Calculated properties

Calculations on Rh on Si's site paired with one Si vacancy in Rh2Si (Pnma) with DFT (PBEsol) (remark: the same calculation in r2SCAN missed its lab check on diffusion in compounds; a lower path may exist) yield an activation energy of diffusion, formation plus migration (along c, stoichiometric crystal at 300 °C) of 6.16 eV.
Calculations on the calcium vacancy on the Ca/Si-terminated (001) face of CaSi in the CrB structure (bulk-terminated surface) with RPBE (remark: the same calculation in r2SCAN missed its lab check on pure metals' adatoms; its lowest form is Si vacancy plus Si on Ca's site; may not be converged with the cell's size; this ideal face wouldn't be stable in equilibrium) yield an activation energy of diffusion, formation plus migration (along [100], stoichiometric crystal at 300 °C) of 2.37 eV.